{"compound": "rhombohedral La₂CoAlO₆", "space_group": "#148", "method": "GGA-PBEsol", "θD from elastic constants [K]": 441.2}
{"compound": "monoclinic Au₂Pd₃Sn₂", "space_group": "#12", "method": "GGA-PBEsol", "θD from elastic constants [K]": 201.2}
{"compound": "monoclinic Ni₈Au₃", "space_group": "#12", "method": "PET-OMat-S (machine-learned potential)", "θD from elastic constants [K]": 299.9}
{"compound": "monoclinic KCdFBr₂", "space_group": "#11", "method": "SevenNet-0+D3(BJ) (machine-learned potential)", "θD from elastic constants [K]": 111.4}
{"compound": "monoclinic LuYO₄", "space_group": "#8", "method": "GGA-PBEsol", "θD from elastic constants [K]": 438.0}
{"compound": "monoclinic Nb₄CoRu₃Al₂", "space_group": "#5", "method": "PET-OMat-S (machine-learned potential)", "θD from elastic constants [K]": 288.9}
{"compound": "tetragonal AgCd₂AlS₄", "space_group": "#121", "method": "DFT-LDA", "θD from elastic constants [K]": 244.3}
{"compound": "monoclinic Sr₃Au₄Cu₂", "space_group": "#12", "method": "GGA-PBEsol", "θD from elastic constants [K]": 179.7}
{"compound": "cubic MnRhCoSi", "space_group": "#216", "method": "GGA-PBEsol", "θD from elastic constants [K]": 477.7}
{"compound": "orthorhombic YNiAl₂", "space_group": "#63", "method": "r2SCAN meta-GGA", "θD from elastic constants [K]": 464.7}
{"compound": "monoclinic Ag₂In₅Sn", "space_group": "#8", "method": "GGA-PBEsol", "θD from elastic constants [K]": 106.6}
{"compound": "monoclinic AgZn₂GaTe₄", "space_group": "#6", "method": "GGA-PBEsol", "θD from elastic constants [K]": 188.3}
{"compound": "monoclinic Sr₂HfPbO₆", "space_group": "#14", "method": "GGA-PBEsol", "θD from elastic constants [K]": 417.1}
{"compound": "orthorhombic TiCoCu₂", "space_group": "#69", "method": "GGA-PBEsol", "θD from elastic constants [K]": 434.8}
{"compound": "tetragonal ScHfIr₂", "space_group": "#123", "method": "GGA-PBEsol", "θD from elastic constants [K]": 288.8}
{"compound": "orthorhombic ordered HgSe₀.₄Te₀.₆", "space_group": "#44", "method": "MACE-MPA-0 (machine-learned potential)", "θD from elastic constants [K]": 140.7}
{"compound": "monoclinic Cd₂MnNbO₆", "space_group": "#5", "method": "HSE06 hybrid DFT", "remark": "not the ground state", "θD from elastic constants [K]": 492.4}
{"compound": "tetragonal Zr₂Rh₂SbAs", "space_group": "#115", "method": "r2SCAN meta-GGA", "θD from elastic constants [K]": 350.4}
{"compound": "MnCo2Pt5", "space_group": "Fmm2", "method": "MACE-MPA-0 (machine-learned potential)", "θD from elastic constants [K]": 288.0}
{"compound": "orthorhombic TiRhCu", "space_group": "#63", "method": "PET-OMat-S (machine-learned potential)", "θD from elastic constants [K]": 320.7}
{"compound": "tetragonal YBiV₂O₈", "space_group": "#119", "method": "r2SCAN meta-GGA", "θD from elastic constants [K]": 406.5}
{"compound": "MgCdSSe", "space_group": "Cm", "method": "PET-OMAD-S (machine-learned potential)", "θD from elastic constants [K]": 217.7}
{"compound": "orthorhombic SrCaCo₄B₄", "space_group": "#22", "method": "MACE-MPA-0 (machine-learned potential)", "θD from elastic constants [K]": 465.2}
{"compound": "orthorhombic MgCo₂P₂", "space_group": "#69", "method": "GGA-PBEsol", "θD from elastic constants [K]": 536.6}
{"compound": "LaAl3S6", "space_group": "R3", "method": "r2SCAN meta-GGA", "θD from elastic constants [K]": 372.1}
{"compound": "monoclinic Mg₂Au₃Ag₂Hg₂", "space_group": "#8", "method": "MACE-MPA-0 (machine-learned potential)", "θD from elastic constants [K]": 156.5}
{"compound": "PbHg3Se4", "space_group": "I-42m", "method": "GGA-PBEsol", "θD from elastic constants [K]": 84.82}
{"compound": "cubic Ti₄Au₄Al₃Tl", "space_group": "#215", "method": "HSE06 hybrid DFT", "θD from elastic constants [K]": 309.3}
{"compound": "triclinic Mg₄ZrTi₃O₁₂", "space_group": "#2", "method": "rigid-ion Morse (force field)", "θD from elastic constants [K]": 749.3}
{"compound": "monoclinic KRb₅Br₆", "space_group": "#8", "method": "HSE06 hybrid DFT", "θD from elastic constants [K]": 135.2}
{"compound": "triclinic CuAgHPS₄", "space_group": "#1", "method": "r2SCAN meta-GGA", "θD from elastic constants [K]": 278.9}
{"compound": "orthorhombic Ti₃NbCo₄Cu₂", "space_group": "#38", "method": "r2SCAN meta-GGA", "θD from elastic constants [K]": 436.6}